Calculated properties

Q: What does WC give for AuBi intermetallic (P6₃/mmc, No. 194)?
A: The volume is 25.2 Å³ per atom.

Q: What does PBEsol+D3(BJ) give for SrGeF (R3̄m, No. 166)?
A: The calculated E_gap is 0.43 eV.

Q: What does DFT-PBEsol give for FeCo₃B₂ (iron cobalt boride) (Fmm2, No. 42)?
A: The density of electronic states g(E) within roughly 0.2 eV on either side of the Fermi level is 1.060 states/eV per atom, the spin polarization P close to the Fermi level is -50.08 % and the maximum local spin moment is 1.934 μ_B.

Q: What does DFT-PBEsol give for AlMoN₂ (aluminum molybdenum nitride) (Pmma, No. 51) (lattice parameters set to VMoN₂ values)?
A: The density of electronic states g(E) within roughly 0.2 eV on either side of the Fermi level is 0.387 states/eV per atom.

Q: What does DFT-HSE06 give for BaSbO₃ (C2/m, No. 12) (uniaxial strain ε = +2.25% along [001])?
A: The maximum first-shell Sb–neighbour separation r_max is 2.266 Å and the strain averaged over the two transverse directions is -0.682 %.

Q: What does DFT-HSE06 give for InB₄NP₄ (R3m, No. 160) (lattice parameters set to GaB₄NP₄ values)?
A: The calculated E_gap is 0.00 eV.

Q: What does PET-OMat-S (machine-learned potential) give for InNi₄Ga₃ intermetallic (R3̄m, No. 166) (uniaxial strain ε = +4.5% along [112̄0])?
A: The volume is 13.4 Å³ per atom.

Task: estimate the PBE0@PBE result for AlB₅N₆ (P3m1, No. 156) ((101̄0) biaxial strain, ε = -1.2%).
Answer: calculated direct band gap 7.057 eV

Task: estimate the WC result for SrCuO₂ (strontium copper oxide) (Cmcm, No. 63) (uniaxial strain ε = -1.2% along [001]).
Answer: volume 14.1 Å³ per atom

Task: estimate the PET-OMat-S (machine-learned potential) result for Zr₂TaMoGe₂ (zirconium tantalum molybdenum germanide) (Pmc2₁, No. 26) (remark: without LO-TO splitting).
Answer: highest Γ-point phonon frequency 274 cm-1

Q: What does DFT-PBEsol give for La₆SbPO₆ (Cm, No. 8)?
A: The ΔHf is -2.90 eV atom⁻¹.

Task: estimate the DFT-r2SCAN result for Mg₃Lu₄Al intermetallic (P4/mmm, No. 123) (lattice parameters set to Mg₃Sc₄Al values).
Answer: avg. NN distance rNN 3.053 Å and average Lu-site bond length (14 nearest neighbors) 3.269 Å

Q: What does MACE-MPA-0 (machine-learned potential) give for Ru5Co2Ni (R-3m)?
A: The Hill shear modulus is 68.22 GPa, the modulus of elasticity (Hill average) is 187.3 GPa, the stiffness matrix element C11 is 433.2 GPa, the stiffness matrix element C12 is 220.7 GPa, the stiffness matrix element C13 is 175.3 GPa and the stiffness matrix element C33 is 277.2 GPa.

Q: What does revTPSS give for GeTi₄C₄Sn (I4̄, No. 82)?
A: The calculated direct band gap is 0.427 eV.

Q: What does HSE12s give for Gd₂BiO₂ (gadolinium bismuth oxide) (I4/mmm, No. 139)?
A: The magnetic moment per atom is 2.81 μ_B/atom.

Q: What does DFT-HSE06 give for BeZn₂Se₂Te (P3m1, No. 156) (+2.25% (101̄0) biaxial strain, out-of-plane dimension fixed)?
A: The avg. NN distance rNN is 2.417 Å, the shortest Te–X distance (X in the first shell) is 2.474 Å and the maximum first-shell Te–neighbour separation r_max is 2.693 Å.